Computed values

GGA-PBEsol gives Al4Te3S in Pm-3m a bulk modulus K of 63 GPa. GGA-PBEsol gives HfZr2Ga2 in P4/mbm a bulk modulus K of 126 GPa. r²SCAN gives Ni6AuAg3Sn2 in P3m1 a bulk modulus K of 126 GPa. GGA-PBEsol predicts that Cd2HgSe2Te in P3m1 has a bulk modulus K of 48 GPa. PET-OMat-S (machine-learned potential) gives MgZnGe2P4 in I-4 a bulk modulus K of 68 GPa. GGA-PBEsol predicts that CuNi5Ag6Al4 in Fmm2 has a bulk modulus K of 149 GPa. PET-OMAD-S (machine-learned potential) predicts that Be2Cd2Sn3PbAs8 in C2 has a bulk modulus K of 56 GPa. rVV10 predicts that Y2Ga2ICl7 in P1 has a bulk modulus K of 13 GPa. MACE-MPA-0 (machine-learned potential) gives Sc3CuAg2Se6 in P-31m a bulk modulus K of 67 GPa. rVV10 predicts that Zr2VTe6 in C2/m has a bulk modulus K of 32 GPa. PET-OMAD-S (machine-learned potential) gives LaSnSe in I4/mmm a bulk modulus K of 54 GPa. GGA-PBEsol gives Sr2SiGeS6 in Fm-3m a bulk modulus K of 70 GPa.